DFT results

a-InGaZnO4 (cooling rate 270 K/ps), Zn atom (bonded to 3 O and 1 H; to 4 O without the defect; 1.83 Å from the defect) at an O vacancy holding two H (charge 0; as two H on metals; the missing O was bonded to 1 In, 1 Ga and 2 Zn; nearest metals Ga at 1.9 Å, Zn at 2.1 Å, Zn at 3.1 Å, In at 3.3 Å and In at 3.4 Å) by DFT-r2SCAN (remark: not checked against measurements; a learned potential made the glass; includes a lasting rearrangement of the glass; with the core hole its sign may differ) => initial-state Zn 1s binding-energy shift (relative to its element's mean in the defect-free film) 0.62 eV, initial-state Zn 1s binding-energy shift (relative to the same atom without the defect) 0.29 eV